Calculated properties

RbAcSiSe4 in P21/m; r2SCAN+rVV10; m_e*: 0.79 m0
ZnAu2O4 in P21/c, temperature: 300; Boltzmann equation in r2SCAN; Tr(κ_L)/3 (r2SCAN, T = 300 K): 6.81 W/mK
Sc3AlN in Pm-3m; PBEsol; net magnetization: 0.00 μB/atom
Li2CaSn in Fm-3m; HSE06; calculated smallest valence-to-conduction band separation at the same k-point: 0.26 eV; theoretical density: 3.46 g/cm3; formation energy with respect to competing phases: -55 meV per atom